With DFT (r2SCAN), we obtain for B2 Ni1 Rh2 (space group C2/c) a ρλ along the worst axis of 16.8 ×10⁻¹⁶ Ω m².

With DFT (r2SCAN), we obtain for Cs1 Cu2 Se2 (space group I4/mmm) a ρλ along the worst axis of 141 ×10⁻¹⁶ Ω m².

Calculations on Au3 Ga4 La1 (space group P4/mmm) with DFT (r2SCAN) yield a ρλ along the worst axis of 22.8 ×10⁻¹⁶ Ω m².

With DFT (r2SCAN), we obtain for Au4 In1 Sc1 (space group Cmmm) a ρλ along the worst axis of 17.2 ×10⁻¹⁶ Ω m².

Calculations on TaNi6Cu (space group P-6m2) with DFT (r2SCAN) yield a ρλ along the worst axis of 21.5 ×10⁻¹⁶ Ω m².

With DFT (r2SCAN), we obtain for Al8 Ga1 Zn2 (space group C2/m) a ρλ along the worst axis of 7.17 ×10⁻¹⁶ Ω m².

Calculations on Sc1 Se1 Te1 Y1 (space group R3m) with DFT (r2SCAN) yield a ρλ along the worst axis of 195 ×10⁻¹⁶ Ω m².

With DFT (r2SCAN), we obtain for Pd3 Pt1 Sn4 Sr2 (space group P-4m2) a ρλ along the worst axis of 40.1 ×10⁻¹⁶ Ω m².